With r²SCAN, we obtain for Cs2K2RuO4 (space group C2/m) an rms vibrational amplitude of Ru in the a direction at 298 K of 0.103 Å, a u_rms(Ru) along b at 298 K of 0.093 Å, a r.m.s. amplitude of thermal vibration of Ru along the c-axis at T = 298 K of 0.113 Å, an rms vibrational amplitude of O in the a direction at 298 K of 0.161 Å, a u_rms(O) along b at 298 K of 0.105 Å and a r.m.s. amplitude of thermal vibration of O along the c-axis at T = 298 K of 0.159 Å. With r²SCAN+U, we obtain for FeSO4 (space group Pnma) (at 600 K) a lattice thermal conductivity of 1.5 W/(m K), a κL (isotopically pure) of 1.5 W/(m K), a lattice thermal conductivity of a polycrystal with 100 nm grains of 1.4 W/(m K), a phononic thermal diffusivity of 0.50 mm²/s, a heat capacity at constant volume (Cv) of 2.98 MJ/(m³ K) and a Cv-weighted anharmonic phonon linewidth as % of frequency of 6.5. With r²SCAN, we obtain for KIn(SeO3)2 (space group Pnma) a K-projected mean phonon frequency of 138 cm⁻¹, an In-projected mean phonon frequency of 164 cm⁻¹, a Se-projected mean phonon frequency of 254 cm⁻¹ and an O-projected mean phonon frequency of 422 cm⁻¹. Calculations on NdPd3S4 (space group #223) with r²SCAN (remark: without LO-TO splitting) yield a top zone-centre optical mode of 353 cm⁻¹. Calculations on TiRhAs (space group #216) (300 K) with r²SCAN yield a median mean free path of heat-carrying phonons of 70 nm, a median phonon group velocity (heat-carrying modes) of 2.7 km/s and a τ_median of heat-conducting phonons of 21 ps. Calculations on GdAg2In (space group Fm-3m) with r²SCAN yield a single-axis rms displacement u_rms (Gd, 298 K) of 0.109 Å, a single-axis rms displacement u_rms (Ag, 298 K) of 0.137 Å and a single-axis rms displacement u_rms (In, 298 K) of 0.101 Å. Calculations on In2Te2S (space group #44) with r²SCAN + SOC yield a S_undoped(900 K) with DOS scattering of -711 μV/K. Calculations on MgCO3 (space group #150) with r²SCAN yield a maximum polar LO phonon wavenumber of 1603 cm⁻¹. With r²SCAN, we obtain for chalcopyrite AgAlS2 a peak electromechanical coupling k² of the shear thickness mode of 6.1 %, a maximum effective transverse piezoelectric stress constant of a clamped thin film of 0.37 C/m² and a largest piezoelectric energy harvesting (PEH) figure of merit of 2.0 GPa. With r²SCAN+rVV10, we obtain for ordered AlSb0.5As0.5 (space group #115) (300 K) a cubic anharmonic force as a percentage of the harmonic force at classical thermal displacements of 17, a 4ph percentage of the scattering rate of heat-carrying modes of 17 and a Wigner coherence term as a percentage of total κL of 0.00. Calculations on positive charge carriers (holes) in BiAlO3 (space group #26) with r²SCAN + SOC yield a Seebeck coefficient at 300 K and a carrier concentration of 1e+18 cm⁻³ of 469 μV/K, a Seebeck coefficient at 300 K and a carrier concentration of 1e+19 cm⁻³ of 273 μV/K, a Seebeck coefficient at 300 K and a carrier concentration of 1e+20 cm⁻³ of 106 μV/K and a Seebeck coefficient at 300 K and a carrier concentration of 1e+21 cm⁻³ of 69 μV/K. Calculations on HfZr4C5 (space group I4/mmm) with PBEsol + SOC yield a Drude plasma energy of 3.0 eV, an rms Fermi velocity of 0.60 ×10⁶ m/s, a logarithmic average phonon frequency ω_log of 42 meV, a root-mean-square phonon energy ħω_2 weighted by electron–phonon coupling of 52 meV, a product λ⟨ω²⟩ of electron-phonon coupling strength and mean-square phonon energy of 420 meV² and an energy below which phonons contribute 50% of the EPC constant λ of 57 meV.